The reaction Mo(CO)6 → Mo(CO)6* (between the inhibitors) at a full inhibitor layer of ethanol (bound by EtOH → C2H5O* + ½ H2; 6.7 per nm²) on clean tungsten (110) surface (simulation cell cross-section 1.48 nm²) was studied in optB88-vdW//r2SCAN+rVV10 (remark: not checked against measurements; the inhibitors move aside, over an unknown barrier; the top may be a constrained point on the way into the layer), where its transition-state energy (relative to the separated reactants) equals 2.33 eV and its activation barrier (from the adsorbed state) equals 2.87 eV.
The reaction Na-O + H2O → Na-OH + H-O of one molecule with one Na-O bond in Na₂Si₂O₅ glass (lowest of all such bonds tested) was studied in r2SCAN on r2SCAN+rVV10 geometries (remark: barely checked against measurements; a learned potential made the glass; probably about 0.2 eV too low, to judge by coupled cluster on molecules; the search is unsure in glasses with a metal; not counting bonds whose product is barely a minimum; includes a lasting rearrangement of the glass), where its transition-state energy (relative to the free gas and the empty glass) equals -0.54 eV.